Computed values

Crystal & System & Theory & Remark & Result \\
\hline
B–Br bond cleavage in adsorbed BBr on Mo(110), leaving B* and Br* & - & RPBE//rev-vdW-DF2 & not checked against measurements & ΔE$_{rxn}$ (species adsorbed separately) -0.74 eV \\
otherwise H-covered Si(110) & band of the Si-H stretch of SiH bonded to three Si (2 modes per cell) at the reacting site before the step SiH2CH3* → SiH* + CH4(g) (at two bonded surface atoms (Si-SiH2CH3 and Si-H)), 1.3 nm² cell & rev-vdW-DF2 & - & average length of the bonds undergoing the stretching vibration 1.506 angstrom \\
Be-doped rock-salt MgO (5 Be replacing Mg in 16 formula units) & single quasirandom supercell with P1 symmetry at zero stress & r2SCAN+rVV10 & not checked against measurements & effective coordination number (ECoN) of Mg 5.6; largest deviation of Mg from its ideal lattice site 0.25 angstrom; largest deviation of O from its ideal lattice site 0.38 angstrom \\
gas-phase reaction RuF5 → RuF4 + F & - & ωB97M-V//PBE0-D3(BJ) & not checked against measurements & ΔH$_{diss}$(298 K) of the bond 243.8 kJ mol⁻¹; reaction Gibbs free energy at 298 K and 1 bar 202 kJ mol⁻¹; reaction Gibbs free energy at 500 K and 1 bar 173 kJ mol⁻¹; reaction Gibbs free energy at 700 K and 1 bar 145 kJ mol⁻¹ \\
step in which adsorbed Al(CH3)3F and adsorbed RuF4 react to give adsorbed Al(CH3)2F and adsorbed Ru(CH3)F4 on Al-terminated RuAl(100) & - & harmonic transition-state theory on RPBE//rev-vdW-DF2 & the barrier may be too low, as DFT didn't follow the whole path; only an estimate, as no saddle converged & log10(k$_{f}$/s⁻¹) at 200 °C, per site at unit coverages 1.7; log10(k$_{f}$/s⁻¹) at 300 °C, per site at unit coverages 3.7; log10(k$_{f}$/s⁻¹) at 400 °C, per site at unit coverages 5.1; 300 °C reverse rate constant per site at unit coverages, log10(k/s⁻¹) 1.5 \\
gas-phase reaction SbMe2(OSiMe3) → SbMe2 + OSiMe3 & - & a collision-limit estimate on r2SCAN-D4//PBE0-D3(BJ) & not checked against measurements & upper-limit estimate of log10(k$_{∞}$ / s⁻¹) at T = 200 °C -18.8; upper-limit estimate of log10(k$_{∞}$ / s⁻¹) at T = 300 °C -12.1; upper-limit estimate of log10(k$_{∞}$ / s⁻¹) at T = 400 °C -7.5 \\
gaseous IrMeF⁺ & singlet, rearranged, cation of: fluoro(methyl)iridium & PBE0-D3(BJ)//ωB97X-D3(BJ) & - & relative electronic energy of the triplet (singlet = 0) 0.58 eV \\
silanol-terminated SiO$_{2}$ (α-cristobalite, (101) face) with 4.9 single ≡Si–OH sites per nm² & N atom (in C6H14NSi; bonded to 2 C and Si; accepting an H bond from O) of the adsorbed product of the step O-H* + SiMe3(NC4H8) → O-SiMe2(NC4H8)* + CH4, surface concentration Γ = 0.61 nm⁻² & HSE06 ΔSCF on r2SCAN+rVV10 geometries & its lab check passed, but had no case like this; the product may have lower forms & N 1s BE (vs. E$_{vac}$ of the adsorbate-free surface, one-point calibration to experiment) 404.33 eV \\